First-principles data

In2GaAlP3Sb (Cm), +2% biaxial strain in the (001) plane / HSE06 hybrid DFT (remark: without LO-TO splitting) / maximum zone-center phonon frequency (no LO-TO splitting): 374 cm⁻¹
MgPb3Se2Te2 (R3m, No. 160), same cell size and shape as Pb3CdSe2Te2 / HSE06 hybrid DFT (remark: without LO-TO splitting) / maximum zone-center phonon frequency (no LO-TO splitting): 208 cm⁻¹
BiPb2Cd2As3 (C2, No. 5) / DFT (PBEsol) (remark: without LO-TO splitting) / maximum zone-center phonon frequency (no LO-TO splitting): 196 cm⁻¹
Zn2Ca2Ba (Cmmm, No. 65) / r2SCAN meta-GGA (remark: without LO-TO splitting) / maximum zone-center phonon frequency (no LO-TO splitting): 172 cm⁻¹
Sn3ZrSSe7 (P3m1, No. 156) / optB88-vdW (remark: without LO-TO splitting) / maximum zone-center phonon frequency (no LO-TO splitting): 291 cm⁻¹
C49 HfGe2, (010) plane strained biaxially by -1.5% / DFT (PBEsol) (remark: without LO-TO splitting) / maximum zone-center phonon frequency (no LO-TO splitting): 255 cm⁻¹
AlTaTi2 (Fm-3m, No. 225) / DFT (PBEsol) (remark: without LO-TO splitting) / maximum zone-center phonon frequency (no LO-TO splitting): 317 cm⁻¹
Al3PAs2 (P3m1, No. 156) / DFT (PBEsol) (remark: without LO-TO splitting) / maximum zone-center phonon frequency (no LO-TO splitting): 426 cm⁻¹